formula	space group	case	theory	remark	result	measured
LaYAl2	P4/mmm, No. 123	germanium substitutional on aluminum, site fraction 1/16	r2SCAN+SOC	-	density of states N(E) averaged over approximately E_F ± 0.4 eV 0.464 states/eV per atom	-
Cs4KAu5(110)	P4/mmm, No. 123	5.9 Å thick film	HSE06 hybrid DFT	-	calculated lowest direct bandgap 1.706 eV	-
FeCo3Sn4	Im-3m	-	DFT (PBEsol)	-	heat of formation 0.1 eV atom⁻¹	-
ScAuIn	P-6m2	(11-20) surface, 4.7 Å film	MACE-MPA-0 (machine-learned potential)	-	surface energy γ 0.8 J/m²	-
Co2Ni7	P-31m	-	r2SCAN meta-GGA	-	mean atomic volume 11 A^3/atom	-
Mo2RuCu(110)	P4mm, No. 99	9.0 Å thick film	DFT (PBEsol)	-	vacuum work function 4.7 eV	-
Ti2NbPd8(001)	C2/m, No. 12	18.0 Å thick film	v2-sregTM	-	density of states N(E) averaged over approximately E_F ± 0.2 eV 0.583 states/eV per atom	-
Sc2Ni2BiSb	R3m	neutral Ni-on-Sc antisite (10-fold site), 24-atom cell, from the pure elements	DFT (PBEsol)	-	energy of formation 3.6 eV	-
RuPdGeSi	Pmn21	Pb substituting for Si, 1 in 8	r2SCAN meta-GGA	doubtful	substitution energy 2.2 eV	-
MgPd4Zn2Ga	P4/mmm, No. 123	-	r2SCAN meta-GGA	-	density of states N(E) averaged over approximately E_F ± 0.4 eV 0.297 states/eV per atom	-
Ca4Ag2ZnGa(11-20)	R-3m, No. 166	12.8 Å thick film	DFT (PBEsol)	-	surface energy γ 0.7 J/m²	-
MnCo2Ge	Fm-3m, No. 225	-	AM05	-	density of states N(E) averaged over approximately E_F ± 0.4 eV 0.434 states/eV per atom; near-E_F spin polarization 52.68 %; maximum site-projected spin moment 2.976 μB	ordered moment 3.61 μB (for Mn, spin moment, neutron scattering)